DFT results

When a parallel bilayer of GaS with its upper layer shifted 5/12 of the cell's long diagonal from AbbA AbbA stacking (under a vertical pressure of 2 GPa, sites lettered from the bottom, anions in capitals, AbbA BccB is at 1/3) is calculated with r2SCAN+rVV10 (remark: not checked against measurements), the enthalpy (energy) relative to the AbbA BccB stacking is 15.50 meV per unit cell, the spacing of the atomic planes bounding the van der Waals gap is 2.977 Å and the electrostatic potential jump from the vacuum below to the vacuum above is -13.4 mV. We ran r2SCAN+rVV10 on a parallel bilayer of GaSe with its upper layer shifted 5/12 of the cell's long diagonal from AbbA AbbA stacking (under a vertical pressure of 8 GPa, sites lettered from the bottom, anions in capitals, AbbA BccB is at 1/3) (remark: not checked against measurements) and found that its enthalpy (energy) relative to the AbbA BccB stacking is 41.82 meV per unit cell, its spacing of the atomic planes bounding the van der Waals gap is 2.682 Å and its electrostatic potential jump from the vacuum below to the vacuum above is -40.8 mV.